Calculated properties

formula & symmetry & functional & remark & enthalpy of formation [eV atom⁻¹] & measured \\
\hline
Cs$_3$K$_2$LiBi$_2$ & R$\bar{3}$m & HSE06 & - & -0.46 & - \\
MgLaPd$_4$In$_2$ & R$\bar{3}$m & PET-OMAD-S (machine-learned potential) & - & -0.69 & - \\
Hf$_6$GaP$_2$ & P$\bar{6}$2m & SevenNet-0 (machine-learned potential) & - & -0.75 & - \\
Y$_5$ScAs$_3$Te$_3$ & Cm & HSE06 & - & -1.71 & - \\
Ca$_4$Ag$_4$Bi$_3$Sb & Pm & HSE06 & - & -0.69 & - \\
Sc2ZrNiCu2Al3 & Amm2 & HSE06 & - & -0.56 & - \\
Mg$_2$Hg$_3$Zn$_2$Te$_7$ & Cm & PET-OMAD-S (machine-learned potential) & - & -0.40 & - \\
TaMoN$_2$ & P$\bar{6}$m2 & PBEsol & - & -0.86 & - \\
TiVO$_4$ & P2$_1$2$_1$2$_1$ & WC & doubtful: it includes the strain energy of another functional's geometry & -2.85 & - \\
Ta4V4Ga3Ge & P2/m & r2SCAN+SOC & - & -0.29 & - \\
scheelite-type CaMoO4 & I41/a & PBEsol & - & -2.59 & formation enthalpy = -1546 kJ/mol (powellite, tetragonal, 298 K) \\
Sc$_6$As$_2$PSb$_3$ & C2/m & PBEsol & - & -1.21 & - \\